DFT results

Q: What does r2SCAN+rVV10 give for Bi₂SeS₂ [R3̄m]?
A: The shear modulus is 21 GPa and the Young's modulus of elasticity is 52 GPa.

Q: What does r2SCAN+D4 give for BiSiTe₃ [P3̄1m]?
A: The shear modulus is 12 GPa and the Young's modulus of elasticity is 29 GPa.

Q: What does DFT (PBEsol) give for Pd₄₈BP₁₅ [Cm]?
A: The shear modulus is 38 GPa and the Young's modulus of elasticity is 107 GPa.

Task: estimate the r2SCAN meta-GGA result for La2C2Te [C2/c].
Answer: shear modulus 28 GPa and Young's modulus of elasticity 73 GPa

Q: What does r2SCAN meta-GGA give for Ba₄OF₆ [P4₂/nmc]?
A: The shear modulus is 21 GPa and the Young's modulus of elasticity is 55 GPa.

Task: estimate the r2SCAN meta-GGA result for MnPd₅ [P6̄2m].
Answer: shear modulus 52 GPa and Young's modulus of elasticity 140 GPa

Task: estimate the r2SCAN+U result for alpha-SrMnO₃ [P6₃/mmc].
Answer: shear modulus 82 GPa and Young's modulus of elasticity 205 GPa

Q: What does r2SCAN meta-GGA give for LiMgPdSn-type VFeCoSi?
A: The shear modulus is 114 GPa and the Young's modulus of elasticity is 294 GPa.

Q: What does r2SCAN+D4 give for BiAsTe₃ [Pnma]?
A: The shear modulus is 10 GPa and the Young's modulus of elasticity is 27 GPa.

Task: estimate the r2SCAN meta-GGA result for PrCu₄Al₈ [I4/mmm].
Answer: shear modulus 73 GPa and Young's modulus of elasticity 179 GPa

Q: What does r2SCAN meta-GGA give for CaHoGaO₄ [Pnma]?
A: The shear modulus is 62 GPa and the Young's modulus of elasticity is 161 GPa.

Q: What does r2SCAN+rVV10 give for FeTaSe₃ [P2₁/m]?
A: The shear modulus is 22 GPa and the Young's modulus of elasticity is 55 GPa.